Simulation summary

r²SCAN run on FeTa4Si in P4/mcc, No. 124, (211) surface finished: r2SCAN energy change on adsorption of CH4 without dissociation = -0.37 eV
r2SCAN+DMFT at 600 K with a fixed double counting, paramagnetic run on Ga3Ni8Fe in P4/mmm, No. 123, double counting: fixed, kelvin: 600 finished: E_g (DMFT, paramagnetic) = 0.0 eV, largest long-lived local moment along one axis in paramagnetic DMFT = 2.14 μ_B, largest unscreened (instantaneous) local moment along one axis within DMFT = 2.50 μ_B